Q: What does DFT (r2SCAN) give for Ca<sub>6</sub>PtZn<sub>5</sub> (#65)?
A: The ρλ along the worst axis is 14.6 ×10⁻¹⁶ Ω m².

Q: What does DFT (r2SCAN) give for HoHTe (#187)?
A: The average net Bader charge per Ho atom is 1.77 e, the average net Bader charge per H atom is -0.63 e and the average net Bader charge per Te atom is -1.14 e.

Q: What does DFT (r2SCAN) give for La2YMg6 (P6/mmm)?
A: The spectral width of the hyperbolic regime is 0.00 eV and the mean imaginary part of the interband dielectric function from 800 to 2500 nm is 46.

Task: estimate the DFT (r2SCAN) result for Hf3Ti2Ga3 (P63/mcm).
Answer: calculated band gap 0.0 eV

Q: What does DFT (r2SCAN) give for CaRuBN (#129)?
A: The ε<sub>2</sub> at 0.5 eV excluding the intraband (Drude) term is 38, the ε<sub>2</sub> at 0.75 eV excluding the intraband (Drude) term is 28, the ε<sub>2</sub> at 1 eV excluding the intraband (Drude) term is 15, the ε<sub>2</sub> at 1.25 eV excluding the intraband (Drude) term is 9.9, the ε<sub>2</sub> at 1.5 eV excluding the intraband (Drude) term is 8.3 and the ε<sub>2</sub> at 2 eV excluding the intraband (Drude) term is 7.2.

Q: What does r2SCAN+rVV10 shifted to the HSE06 gap give for C<sub>11</sub>H<sub>15</sub>N<sub>3</sub>O<sub>6</sub> (#2)?
A: The static index of refraction (electronic only) is 1.75, the optical dielectric constant is 3.07, the refractive index at 589 nm is 1.81, the long-wavelength refractive-index anisotropy is 0.370, the refractive-index anisotropy at 589 nm is 0.439 and the photon energy hν at the 1 per micron onset of direct absorption is 2.69 eV.

Task: estimate the DFT (r2SCAN) result for B2 Co3 Tb1 (P6/mmm, #191).
Answer: unscreened free-electron (Drude) plasma energy 3.04 eV, lowest plasmon excitation energy 13.79 eV, plasmonic FOM (−Re ε/Im ε) at 633 nm 0.01, percentage of solar radiation absorbed by an opaque slab 44 %, fraction of daylight transmitted by a 10-nm-thick film 24 % and mean imaginary part of the interband dielectric function from 800 to 2500 nm 34

Task: estimate the DFT (r2SCAN) result for HfZr<sub>2</sub>TiO (#123).
Answer: average net Bader charge per Hf atom -0.38 e, average net Bader charge per Zr atom 0.65 e, average net Bader charge per Ti atom 0.60 e and average net Bader charge per O atom -1.53 e

Q: What does DFT (r2SCAN) give for NiPt<sub>3</sub> (#123)?
A: The shear elastic modulus is 94.8 GPa, the modulus of elasticity in tension is 253 GPa, the Poisson's ratio is 0.33, the density ρ is 18.8 g/cm3, the bulk modulus is 253 GPa and the A<sub>U</sub> is 0.35.

Task: estimate the DFT (r2SCAN) result for ThRh<sub>2</sub>Cd (#123).
Answer: ε<sub>2</sub> at 3 eV excluding the intraband (Drude) term 16 and ε<sub>2</sub> at 5 eV excluding the intraband (Drude) term 12

Task: estimate the r2SCAN+rVV10 result for PbEuI<sub>4</sub> (#12).
Answer: net spin moment 1.2 μB per atom

Q: What does DFT (r2SCAN) give for Pd<sub>7</sub>Pt<sub>2</sub>Bi<sub>2</sub> (#44)?
A: The optical absorption per unit volume of a small spherical particle in water between 400 and 700 nm is 16 μm²/μm³ and the optical absorption per unit volume of a small spherical particle in water between 700 and 1350 nm is 3.6 μm²/μm³.

Task: estimate the r2SCAN+rVV10 shifted to the HSE06 gap result for BeCdSn<sub>2</sub>As<sub>4</sub> (#121).
Answer: ordinary index n<sub>o</sub> at 589 nm (E ⊥ c) 4.15 and refractive index along the c axis at 589 nm 4.46

Task: estimate the DFT (r2SCAN) result for HfAlSi (#63).
Answer: ε<sub>2</sub> at 0.5 eV excluding the intraband (Drude) term 59, ε<sub>2</sub> at 0.75 eV excluding the intraband (Drude) term 37, ε<sub>2</sub> at 1 eV excluding the intraband (Drude) term 26, ε<sub>2</sub> at 1.25 eV excluding the intraband (Drude) term 22, ε<sub>2</sub> at 1.5 eV excluding the intraband (Drude) term 22 and ε<sub>2</sub> at 2 eV excluding the intraband (Drude) term 24

Q: What does r2SCAN+U give for CaLaTi<sub>2</sub>O<sub>6</sub> (#7)?
A: The V<sub>zz</sub> at the Ca nucleus is -2.09 ×10²¹ V/m², the η<sub>Q</sub>(Ca) is 0.25, the magnitude of e²qQ/h at the Ca site is 2.06 MHz, the highest pure quadrupole resonance frequency of calcium is 0.438 MHz, the V<sub>zz</sub> at the La nucleus is -10.2 ×10²¹ V/m² and the η<sub>Q</sub>(La) is 0.55.

Task: estimate the DFT (r2SCAN) result for PdCu4Au5 (P4/mmm).
Answer: d<sub>NN</sub>(Cu–Au) 2.66 Å and d<sub>NN</sub>(Pd–Au) 2.82 Å